First-principles data

two-step (AB) thermal ALD of Ru on single-crystal Ru(10-11), A = RuO4, B = H2, doses: 10 Pa for 2 s then 100 Pa for 10 s, with 5 s purges | a mean-field microkinetic model on optB88-vdW//rev-vdW-DF2 (worse than guessing on published processes) (remark: this model missed its lab check; self-limited growth) | net Ru growth per cycle (200 °C) 2.9 atoms/nm² | net Ru growth per cycle (300 °C) 3.4 atoms/nm² | net Ru growth per cycle (400 °C) 4.9 atoms/nm²